1. As₃Mn₄Sn (Pmmn, orthorhombic): r2SCAN formation energy -0.3 eV/atom